r2SCAN meta-GGA run on Zn2SSe (P-4m2) finished: lattice constant a = 3.904 Å, lattice constant c = 5.532 Å